Calculated properties

| Formula | Symmetry | Functional | Result |
|---|---|---|---|
| La3BO3N2 | Pnma | GW (G0W0 from r2SCAN) | theoretical band gap 2.38 eV |
| Zn3Pt2 | Fdd2 | r²SCAN | unscreened plasma energy of free electrons 5.31 eV; least unscreened plasma energy over polarisations 4.84 eV; lowest plasmon 13.67 eV; plasmonic quality −ε1/ε2 at 633 nm 0.24; sunlight absorbed by an opaque piece 39 %; daylight through a 10 nm film 32 % |